Calculated properties

GaN, B–Be complex (B_Ga–Beᵢ), charge +2, Cs symmetry, local vibrational mode: the 4th highest of 13, shared by the defect's Be and B
functional: r2SCAN
harmonic wavenumber: 816 cm-1
harmonic wavenumber (¹⁰B in place of ¹¹B at the defect's B): 825 cm-1
harmonic wavenumber (¹⁵N in place of ¹⁴N at an N 1.46 Å from the defect's B): 808 cm-1

SiH₃I adsorbed on CoSi₂(110) exposing both Co and Si atoms
functional: optB88-vdW//rev-vdW-DF2
remark: the same calculation in rev-vdW-DF2 missed its lab check
adsorption energy (negative if bound): -1.35 eV
formation energy (against SiH4(g), HI(g) and H2(g)): -2.02 eV

Ta2C (P-3m1), Au migration by the vacancy mechanism, on Ta's site, paired with a vacancy of Ta
functional: optB86b-vdW on r2SCAN geometries
remark: not checked against measurements; activation energies built on it missed their lab check
migration barrier (within the (001) plane): 2.92 eV
upper bound on the migration barrier (in all three dimensions): 4.85 eV
top of the highest hop in which the guest moves (above the lowest guest-vacancy pair): 2.08 eV

homogeneous gas reaction in which NbI₅ and TiCl₄ swap ligands to yield NbClI₄ and TiCl₃I
functional: PBE0-D3(BJ)//ωB97X-D3(BJ)
remark: not checked against measurements
transition-state enthalpy at 298 K (relative to the separated reactants, singlet path, step 2 of 2): -11.9 kJ/mol

reaction Ru(acac)2(CO)2* → Ru(acac)2(CO)* + CO* on Ru(10-15) precovered with 1.2 acac per nm², 1.69 nm² cell, acac: acetylacetonate
functional: optB88-vdW//rev-vdW-DF2
remark: the same calculation in rev-vdW-DF2 missed its lab check on clean surfaces' barriers
activation barrier from the adsorbed reactant: 0.41 eV

CHCHCHCHCC + O → CCHCHCHCC + OH reaction with all species adsorbed on Rh(100)
functional: r2SCAN+rVV10//rev-vdW-DF2
remark: the same calculation in rev-vdW-DF2 missed its lab check
activation barrier from the separately adsorbed reactants: 0.98 eV

gaseous SiF3(O2CH), name: trifluoro(formato)silane
functional: binary-encounter-Bethe (BEB) theory on G0W0 levels//ωB97X-D3(BJ)
remark: not checked against measurements
total electron-impact ionization cross section at 15 eV: 0.217 Å²
total electron-impact ionization cross section at 20 eV: 1.41 Å²
total electron-impact ionization cross section at 30 eV: 4.56 Å²
total electron-impact ionization cross section at 50 eV: 8.04 Å²
total electron-impact ionization cross section at 70 eV: 9.48 Å²
total electron-impact ionization cross section at 100 eV: 10.1 Å²

TiO₂ in the rutile structure with Bi on 1 of the Ti sites and F on 1 of the O sites in 16 formula units, lowest-energy arrangement found, fully relaxed cell, space group Fmm2, axes of the ideal rutile cell with a ≤ b
functional: PBEsol on r2SCAN+rVV10 geometries
remark: this method missed its lab check; the rutile cell can't hold a distortion that may lower it
optical permittivity along a: 6.93
optical permittivity along b: 6.93
optical permittivity along c: 8.37

gaseous BMe2(CH2Ph), name: (benzyl)dimethylborane
functional: binary-encounter-Bethe (BEB) theory on Hartree-Fock orbitals with an ωB97M-V threshold
remark: this method missed its lab check
peak total electron-impact ionization cross section: 22.8 Å²

a shorted capacitor of polar (Pca21) Hf0.5Zr0.5O2 (111) between Ir(111) electrodes, 6 cation planes thick, ordered alloy, fcc Ir strained to fit the film, abrupt single-domain model, polarization counted from cubic fluorite, with 1/2 O added and 1/2 H added for each outermost cation at its top interface, polarized away from the top interface
functional: RPBE on r2SCAN+rVV10 geometries
remark: not checked against measurements
shift of the top interface's electron barrier from the stoichiometric interface's: 0.41 eV

bare Pt(111), O atom (in CO; bonded to C) of reacted Mo(CO)6 (split into C5MoO5 (on Pt) and CO (on Pt)), coverage 0.94 per nm²
functional: RPBE ΔSCF on r2SCAN+rVV10 geometries
remark: not checked against measurements; other products may be lower
core-level O 1s binding-energy shift (relative to O bonded to C in gaseous hexacarbonylmolybdenum, after adding the adsorbate-free surface's work function): -1.54 eV

acid hydrolysis of the Zn–S bond in the ZnS cluster model Zn(OH)(H₂O)₂-SH by aqueous H₃O⁺, extra explicit H2O: 3, etchant: 1 mol/L, reaction type: hydrolysis
functional: B3LYP-D4/C-PCM
remark: this method missed its lab check; the metal has fewer neighbors than in many solids, so may react far more easily than its film; the metal may hold too few waters; ωB97M-V's barriers on metals are below measured ones
Gibbs energy rise at 25 °C (between the two points that set ωB97M-V's barrier): 71.6 kJ/mol

(101)-oriented alpha-cristobalite SiO₂ with a silanol number of 4.9 OH/nm2 (all single silanols), reaction Si-O-H* + GaMe3 → Si-O-GaMe2* + CH4 (next cycle's ligand exchange; following O-H* + SiCl4 → O-SiCl3* + HCl and then O-SiCl3* + H2O → O-SiCl2(OH)* + HCl and then O-SiCl2(OH)* + H2O → O-SiCl(OH)2* + HCl and then O-SiCl(OH)2* + H2O → O-Si(OH)3* + HCl; the grafted Si is bonded to one O of the surface), 1.63 nm² supercell
functional: r2SCAN+rVV10
remark: charges from the smooth valence density
Bader charge of the reacting O atom at the transition state: -1.49 e
Bader charge of the reacting H atom at the transition state: 0.53 e
Bader charge of the reacting Ga atom at the transition state: 1.38 e
Bader charge of the reacting C atom at the transition state: -0.44 e

(0001)-oriented β-Si₃N₄ with surface concentrations of 6.0 × 10¹⁴ OH/cm² and 6.0 × 10¹⁴ NH/cm², Cl atom (bonded to Al; accepting an H bond from N, accepting 2 H bonds from O) of intact adsorbed AlMe2Cl, θ = 0.67 nm⁻²
functional: r2SCAN ΔSCF on r2SCAN+rVV10 geometries
remark: its lab check passed, but had no case like this; the surface is metastable, as it has a lower form; a bond of the surface opens
core-level Cl 2p3/2 binding energy (from the vacuum level of the adsorbate-free surface, calibrated to one measured line): 203.82 eV

homogeneous gas reaction in which PtHCl(CO)₂ and AlH₃ swap ligands to yield PtH₂(CO)₂ and AlH₂Cl
functional: ωB97X-D3(BJ)
Pt-H distance (new bond in the first product): 1.60 Å
Pt-H Mayer bond order (new bond in the first product): 0.85
Hirshfeld charge on the Pt in the first product: 0.11 e
Al-Cl distance (new bond in the second product): 2.10 Å
Al-Cl Mayer bond order (new bond in the second product): 1.18
Hirshfeld charge on the Al in the second product: 0.52 e

amorphous In-Ga-Zn-O (In:Ga:Zn = 1:3:6), O atom (bonded to 3 Zn; 3.46 Å from the defect) at an O vacancy (charge +2; the missing O was bonded to 1 Ga and 3 Zn; nearest metals Ga at 2.0 Å, Zn at 2.1 Å, Zn at 2.7 Å, Zn at 2.8 Å and Ga at 3.4 Å)
functional: LAK on r2SCAN geometries
remark: such values missed their lab check; a learned potential made the glass
quadrupole coupling C_Q of ¹⁷O: 3.91 MHz